| crystal | space group | theory | Vzz at the Mo nucleus [×10²¹ V/m²] | asymmetry parameter η of the Mo EFG tensor | magnitude of the Mo quadrupole coupling constant [MHz] | max. NQR freq. (Mo) [MHz] |
|---|---|---|---|---|---|---|
| Ti2MoC3 | Pnma | r²SCAN | -3.84 | 0.51 | 2.04 | 0.585 |